Simulation summary

crystal & system & method & remark & result \\
\hline
Ru(0001)-(2×2) with 0.25 ML of O in hcp sites & surface Ru atom (bonded to O and 9 Ru, and to Mo of the adsorbate; 1.2 Å below the adsorbate-free surface's top heavy atom; one of 3 alike) beside reacted MoCl5 (split into Cl4Mo (on Ru) and Cl (on Ru)), surface coverage 0.99 nm⁻² & r2SCAN on r2SCAN+rVV10 geometries & other products may be lower & initial-state Bader charge of Ru (no core hole) 0.23 e; Bader charge on Ru in the core-hole state, including the charge of the hole -0.10 e; range of initial-state Ru 3d5/2 core-level shifts among like atoms (max − min) 0.10 eV \\
bare RuAl(110) & surface Ru atom (bonded to 6 Al and 4 Ru, and to C and Al of the adsorbate; 0.2 Å above the adsorbate-free surface's top heavy atom) beside intact adsorbed AlMe2(OiPr), coverage 1.00 per nm² & r2SCAN on r2SCAN+rVV10 geometries & at best metastable, as a reacted form is lower & initial-state Bader charge of Ru (no core hole) -1.78 e; Bader charge on Ru in the core-hole state, including the charge of the hole -1.62 e \\